defect chalcopyrite CdAl₂S₄ [No. 82] by r²SCAN, quasi-harmonic to first order -> r²SCAN orientation-averaged coefficient of linear thermal expansion at 300 K 6.6 ppm/°C, average linear thermal expansion coefficient from 300 to 1000 K calculated with r2SCAN 7.5 ppm/°C, r2SCAN Grüneisen parameter γ at 300 K 0.55, constant-volume thermal pressure coefficient at 300 K from the r2SCAN functional 0.85 MPa/K
PbP [I4mm], (103) surface by DFT (r2SCAN) -> specific surface energy 0.3 J m⁻²
Fe8OsBe6Si9 [Cmmm] by DFT (r2SCAN) -> volume per atom 10 A^3/atom
HoNiP [P63/mmc] by DFT (r2SCAN) -> heat of formation -1.3 eV atom⁻¹
ZrAg₂ [No. 191], (10-10) slab by DFT (r2SCAN) -> specific surface energy 1.5 J m⁻²
PbDyBi₃Si₃O₁₃ [No. 173] by DFT (r2SCAN) (remark: 4f moments left out) -> net magnetic moment μ 0.0 Bohr magnetons per atom
W₂Re₄CN [No. 187] by DFT-PBEsol -> volume per atom 12 A^3/atom
V₂SiO₅ [No. 70] by r²SCAN+U -> compression modulus 200 GPa
Ta₈MoGa₂Sn [No. 164], (01-14) slab by DFT (r2SCAN) -> specific surface energy 1.9 J m⁻²
Zn₃BeSi₂O₈ [No. 146], (11-20) slab by DFT (r2SCAN) -> specific surface energy 1.1 J m⁻²
TiCu₃Al [No. 63] by r²SCAN, from the Fermi surface -> average plasma frequency 3.91 eV
HfSnO₄ [No. 31], (021) slab by DFT (r2SCAN) -> specific surface energy 1.4 J m⁻²
GdMnCoCu₃ [No. 38], (013) slab by DFT (r2SCAN) -> specific surface energy 1.6 J m⁻²
La₃CuO₆ [No. 10] by strained cells' levels (r²SCAN, without spin-orbit coupling) -> deformation potential constant for holes 1.4 eV
AgZnAuSiTe₄ [No. 82], temperature: 300, bands: hse06, carriers: electrons, doping: 19 by AMSET without the carriers' screening of phonons (r²SCAN's bands fitted to HSE06's, with spin-orbit coupling) -> AMSET thermopower at n = 10¹⁹ cm⁻³ and T = 300 K -79 μV/K, maximum n-type power factor at 300 K (AMSET) 4.6 μW/(cm K²), peak n-type thermoelectric power factor S²σ at 300 K along the most favorable axis, from AMSET 4.6 μW/(cm K²), thermoelectric power factor (PF) anisotropy ratio, best/worst axis, with electron doping optimised for the best axis (AMSET, T = 300 K) 1.0, peak dimensionless figure of merit for electron carriers at 300 K with an assumed phonon thermal conductivity κph 0.12
Cs₂W₆Br₃Cl₁₁ [No. 146], temperature: 300 by Boltzmann equation in the hybrid HSE06 (remark: relaxed again to a c axis 18% longer than its try's) -> mean relative phonon linewidth at 300 K (BTE, HSE06) 13.44 %
CuBe₂BS₄ [No. 26] by DFT (r2SCAN) (remark: without LO-TO splitting) -> highest optical phonon frequency at Γ 690 cm^-1
Fe₂Sn₃Sb [No. 42] by DFT (r2SCAN) -> crystal density 8.24 g/cm³, formation energy with respect to competing phases 161 meV per atom, energy of cohesion 3.45 eV atom⁻¹, DOS at EF 0.39 per eV per atom
SrAu₂Sn₂ [No. 129], (113) slab by DFT (r2SCAN) -> specific surface energy 0.7 J m⁻²
Sr₃DyO₄ [No. 12] by r²SCAN+rVV10 -> modulus of rigidity 72 GPa, tensile modulus 177 GPa
WSeS [No. 174] by r²SCAN+rVV10 -> crystal density 8.09 g/cm³, formation energy with respect to competing phases 27 meV per atom, energy of cohesion 5.44 eV atom⁻¹
Ti4SiN3 [R-3m], (10-11) surface by DFT (r2SCAN) -> specific surface energy 2.0 J m⁻²
BiVO4 [Cm] by DFT (r2SCAN) -> net magnetic moment μ 0.0 Bohr magnetons per atom
LiYZnAs₂ [No. 156] by DFT (r2SCAN) -> crystal density 5.11 g/cm³, formation energy with respect to competing phases 33 meV per atom, energy of cohesion 3.65 eV atom⁻¹